Simulation summary

| Crystal | Symmetry | Theory | Result |
|---|---|---|---|
| Zn3Ca2Sr2 | No. 166 | r2SCAN | shear modulus 15.1 GPa; elastic modulus 37.4 GPa; transverse contraction ratio 0.24; D_calc 3.50 g/cm³; B 23.7 GPa; elastic anisotropy index Aᵁ 0.09 |
| RuRb5O4F2 | No. 38 | r2SCAN | mh* (∥ c) 7.1 m_e |
| ScNi5As | P4/mmm | r2SCAN | imaginary part of the interband dielectric function at 3 eV 15; imaginary part of the interband dielectric function at 5 eV 7.7 |
| Ir3ThB2 | No. 191 | r2SCAN | B0 269 GPa |
| ordered BaMg0.5Zn0.5 | No. 123 | r2SCAN | Vzz(Ba) -0.18 ×10²¹ V/m²; EFG asymmetry parameter η at the Ba site 0.00; magnitude of CQ(Ba) 1.02 MHz; frequency of the uppermost Ba NQR line 0.508 MHz; Vzz(Mg) -0.03 ×10²¹ V/m²; Vzz(Zn) 0.25 ×10²¹ V/m² |
| Mg6Al7 | R-3m | r2SCAN | distance between nearest aluminum atoms 2.68 Å; distance between nearest magnesium atoms 2.85 Å; minimum magnesium–aluminum bond distance d_min 2.98 Å |
| Rh2MnMg | No. 225 | r2SCAN | minimum magnesium–rhodium bond distance d_min 2.64 Å; minimum manganese–rhodium bond distance d_min 2.64 Å |
| Rh4Pd3LaO12 | No. 204 | r2SCAN | shear modulus 89.1 GPa; elastic modulus 238 GPa; transverse contraction ratio 0.33; D_calc 8.13 g/cm³; B 238 GPa; elastic anisotropy index Aᵁ 0.01 |
| C13H10Cl2O3S | P-1 | r2SCAN+rVV10 | single-crystal elastic constant C24 -0.4 GPa; single-crystal elastic constant C25 0.0 GPa; single-crystal elastic constant C26 -3.2 GPa; single-crystal elastic constant C34 -0.6 GPa; single-crystal elastic constant C35 2.0 GPa; single-crystal elastic constant C36 -1.8 GPa |
| ordered FeTe0.75Se0.25 | No. 44 | HSE06 | calculated smallest direct gap 0.91 eV |
| Ga2InNi5 | No. 139 | r2SCAN | shear modulus 48.9 GPa; elastic modulus 134 GPa; transverse contraction ratio 0.37; D_calc 9.27 g/cm³; B 174 GPa; elastic anisotropy index Aᵁ 5.5 |
| ZrTiS4 | C2/m | r2SCAN+rVV10 | hole DOS effective mass 2.7 m_e; effective valence band density of states (300 K) 1.1e+20 cm^-3; energy separation between the two highest valence bands 0.01 eV |